formula	space group	functional	result
Al₂Se₂S	Cm	HSE06+D3(BJ)	compression modulus 49 GPa
CsNaMoCl₆	P312	MACE-MPA-0 (machine-learned potential)	V/N 35.6 Å³ per atom